Calculated properties

| Crystal | Space group | Theory | Field gradient Vzz (La) [×10²¹ V/m²] | Field gradient's asymmetry (La) | Quadrupole coupling size (La) [MHz] | Highest NQR line (La) [MHz] | Field gradient Vzz (Pd) [×10²¹ V/m²] | Field gradient's asymmetry (Pd) |
|---|---|---|---|---|---|---|---|---|
| La3Pd3Te4 | I-43d, cubic | r2SCAN+rVV10 | 4.47 | 0.00 | 22.3 | 4.77 | -2.81 | 0.00 |